First-principles data

Task: estimate the r2SCAN meta-GGA result for CoGe [No. 62] (T = 300 K).
Answer: median free path (heat carriers) 30 nm, median speed (heat carriers) 2.9 km/s and median lifetime (heat carriers) 9.4 ps

Task: estimate the r2SCAN meta-GGA result for La$_2$SeSF$_2$ [No. 99].
Answer: refractive indices for light polarised (across c) 2.433 and refractive indices for light polarised (along c) 2.173

Task: estimate the r2SCAN meta-GGA result for Ni$_2$In$_3$ [No. 164].
Answer: plasma energy 5.2 eV, root mean square Fermi speed 0.76 ×10⁶ m/s, coupling weighted logarithmic mean phonon energy 15 meV, coupling weighted root mean square phonon energy 17 meV, lambda times mean square phonon energy 44 meV² and phonon energy below which half of lambda lies 16 meV

Task: estimate the r²SCAN+U result for MgNiSnO$_4$ [No. 74].
Answer: rms displacement along one axis at 298 K (Mg) 0.072 Å, rms displacement along one axis at 298 K (Ni) 0.066 Å, rms displacement along one axis at 298 K (Sn) 0.059 Å and rms displacement along one axis at 298 K (O) 0.072 Å

Task: estimate the r2SCAN meta-GGA result for KBi$_2$CuS$_4$ [No. 36].
Answer: rms displacement at 298 K (Cu, a) 0.130 Å, rms displacement at 298 K (Cu, b) 0.161 Å, rms displacement at 298 K (Cu, c) 0.166 Å, rms displacement at 298 K (S, a) 0.105 Å, rms displacement at 298 K (S, b) 0.118 Å and rms displacement at 298 K (S, c) 0.138 Å

Task: estimate the r2SCAN meta-GGA result for PbF2 [Fm-3m].
Answer: mean phonon frequency (Pb) 77 cm-1 and mean phonon frequency (F) 187 cm-1

Task: estimate the r2SCAN meta-GGA result for InNbF$_6$ [No. 225].
Answer: energy of formation -3.00 eV per atom

Q: What does r²SCAN+U give for BaMn(PO$_4$)F$_2$ [No. 14]?
A: The mean on site force constant (Ba) is 93 N/m, the mean on site force constant (Mn) is 354 N/m, the mean on site force constant (P) is 969 N/m, the mean on site force constant (O) is 326 N/m and the mean on site force constant (F) is 106 N/m.

Q: What does HSE06 + spin-orbit coupling give for AgTaS$_3$ [No. 63]?
A: The undoped Seebeck coefficient (300 K) is 65 μV/K, the undoped Seebeck coefficient (600 K) is 53 μV/K and the undoped Seebeck coefficient (900 K) is 48 μV/K.

Q: What does r2SCAN meta-GGA give for SrPd [No. 63]?
A: The phonon energy below which half of the resistivity at 77 K lies is 8.7 meV.

Task: estimate the HSE06 + spin-orbit coupling result for conduction electrons in MgAs$_4$ [No. 92].
Answer: Seebeck coefficient at 900 K (doping 1e+18 per cm³) -705 μV/K, Seebeck coefficient at 900 K (doping 1e+19 per cm³) -509 μV/K, Seebeck coefficient at 900 K (doping 1e+20 per cm³) -312 μV/K and Seebeck coefficient at 900 K (doping 1e+21 per cm³) -137 μV/K

Task: estimate the r²SCAN + spin-orbit coupling result for free holes in double perovskite Sr$_2$CaMoO$_6$ (remark: The holes are so heavy that they may hop rather than move in bands, which the calculation assumes).
Answer: Seebeck coefficient at 600 K (doping 1e+18 per cm³) 866 μV/K, Seebeck coefficient at 600 K (doping 1e+19 per cm³) 667 μV/K, Seebeck coefficient at 600 K (doping 1e+20 per cm³) 469 μV/K and Seebeck coefficient at 600 K (doping 1e+21 per cm³) 270 μV/K

Q: What does r2SCAN meta-GGA give for BaNd2PdO5 [P4/mbm]?
A: The mean on site force constant (Ba) is 73 N/m, the mean on site force constant (Nd) is 218 N/m, the mean on site force constant (Pd) is 387 N/m and the mean on site force constant (O) is 156 N/m.

Q: What does r²SCAN+U give for TiV$_2$MoO$_6$ [No. 146]?
A: The isochoric specific heat at 298 K is 0.557 J/(g K).

Task: estimate the r²SCAN and HSE06 result for MgP$_3$O$_9$ [No. 9].
Answer: electronic permittivity 4.21, ionic permittivity 6.21, refractive index 2.05, birefringence 1.190, reflectance below the gap 0.119 and electronic polarisability 20.4 Å³ per formula unit

Q: What does r2SCAN meta-GGA give for CoGa$_2$Al$_6$ [No. 189]?
A: The phonon energy below which half of the resistivity at 77 K lies is 6.5 meV.

Q: What does r2SCAN meta-GGA give for monteponite (CdO)?
A: The mean on site force constant (Cd) is 131 N/m and the mean on site force constant (O) is 106 N/m.

Task: estimate the r²SCAN+rVV10 result for stannite Cu$_2$ZnSiTe$_4$ [No. 121].
Answer: isochoric specific heat at 298 K 0.258 J/(g K)

Task: estimate the r2SCAN meta-GGA result for CaMg$_2$WN$_4$ [No. 31].
Answer: mean phonon frequency (Ca) 225 cm-1, mean phonon frequency (Mg) 314 cm-1, mean phonon frequency (W) 200 cm-1 and mean phonon frequency (N) 536 cm-1

Q: What does r²SCAN+rVV10 give for TlGaTe2 [I4/mcm] (at 300 K)?
A: The lattice thermal conductivity (a) is 0.35 W/(m K), the lattice thermal conductivity (b) is 0.35 W/(m K) and the lattice thermal conductivity (c) is 1.4 W/(m K).
In the lab, TlGaTe2 (I4/mcm) shows a thermal conductivity of 0.5 W/(m K) (TlSe type).

Q: What does r2SCAN meta-GGA give for AgTaO3 [R3c]?
A: The largest clamped film e31f is 5.34 C/m² and the largest harvesting figure is 8.8 GPa.

Task: estimate the r2SCAN meta-GGA result for InGaHfF6 [C2].
Answer: refractive indices for light polarised (at θ = 19° from z and φ = 0° from x) 1.620, refractive indices for light polarised (along b) 1.659 and refractive indices for light polarised (at θ = 71° from z and φ = 180° from x) 1.693

Task: estimate the r²SCAN+rVV10 result for InGa$_4$Sb$_5$ [No. 160] (T = 600 K).
Answer: frequency below which heat is carried (50%) 38 cm-1 and frequency below which heat is carried (90%) 97 cm-1

Task: estimate the r²SCAN+rVV10 result for Mg4CdTe5 [P3m1] (at 300 K).
Answer: lattice thermal conductivity (a) 6.5 W/(m K), lattice thermal conductivity (b) 6.5 W/(m K) and lattice thermal conductivity (c) 4.0 W/(m K)

Q: What does r2SCAN meta-GGA give for beta-KSiH$_3$?
A: The highest mode slope is 12.7 cm-1/GPa, the highest mode Gruneisen parameter is 0.09, the least Gruneisen parameter of modes from 50 cm-1 is 0.05 and the bulk modulus is 13 GPa.

Task: estimate the r2SCAN meta-GGA result for Gd$_2$MoO$_6$ [No. 15].
Answer: rms displacement at 298 K (Gd, a) 0.072 Å, rms displacement at 298 K (Gd, b) 0.071 Å, rms displacement at 298 K (Gd, c) 0.069 Å, rms displacement at 298 K (Mo, a) 0.067 Å, rms displacement at 298 K (Mo, b) 0.071 Å and rms displacement at 298 K (Mo, c) 0.067 Å

Task: estimate the r²SCAN and r²SCAN+rVV10 result for Sr$_2$SeS [No. 166].
Answer: static permittivity 10.2

Q: What does r²SCAN and r²SCAN+rVV10 give for Ba$_2$SnS$_4$ [No. 40]?
A: The highest polar longitudinal frequency is 367 cm-1.

Task: estimate the r²SCAN+U result for CaFeF5 [P21/c] (at 300 K).
Answer: median free path (heat carriers) 6.1 nm, median speed (heat carriers) 2.2 km/s and median lifetime (heat carriers) 2.6 ps

Q: What does r2SCAN meta-GGA give for AgCd$_2$GaS$_4$ [No. 31]?
A: The electronic permittivity is 5.72, the ionic permittivity is 3.24, the refractive index is 2.39, the birefringence is 0.033, the reflectance below the gap is 0.168 and the electronic polarisability is 27.4 Å³ per formula unit.

Q: What does r²SCAN+rVV10 give for AuAlTe [No. 12] (T = 600 K)?
A: The median speed (heat carriers along the worst direction) is 0.86 km/s and the median lifetime (heat carriers along the worst direction) is 13 ps.

Q: What does HSE06 + spin-orbit coupling give for conduction electrons in Y$_3$AlO$_6$ [No. 148]?
A: The highest power factor over relaxation time (300 K) is 27 ×10¹⁰ W/(m K² s), the highest power factor over relaxation time (600 K) is 42 ×10¹⁰ W/(m K² s) and the highest power factor over relaxation time (900 K) is 47 ×10¹⁰ W/(m K² s).